Computed values

We ran RPBE-D3//r2SCAN+rVV10 on AlMe2Cl adsorbed on α-cristobalite SiO2(101) with 4.9 OCH3 per nm² (coverage 0.61 per nm², intact) (remark: not checked against measurements; distant slab atoms move, so it may depend on the cell's size; counts from the monomer, though the vapour can be largely dimers; at best metastable, as a reacted form is lower in r2SCAN+rVV10) and found that its adsorption energy (negative if bound) is -0.94 eV.